* cubic NaIn2AlF6 (Fm-3m): HSE06 calculated least direct gap 4.08 eV
* Ba2ThZrO6 (P4/mbm): r²SCAN formation energy -3.58 eV/atom
* Pt2ScTe4I (P3m1): r2SCAN+rVV10 formation energy -0.68 eV/atom
* monoclinic K3Au4Zn5 (Cm): r2SCAN+rVV10 net magnetic moment 0.00 μB/atom
* trigonal YSnSbO6 (P321): HSE06 formation energy -2.21 eV/atom
* YSb (P63/mmc): a learned potential, which relaxed it where DFT didn't volume, as a learned potential alone relaxes it 29.46 Å³ per atom, formation energy, as a learned potential alone relaxes it -1.312 eV per atom, energy above rivals, as a learned potential alone relaxes it 37 meV per atom
* hexagonal Zr2B2S (P-6m2): r²SCAN net magnetic moment 0.00 μB/atom
* cubic CoRuBe2 (Fm-3m): r²SCAN formation energy -0.18 eV/atom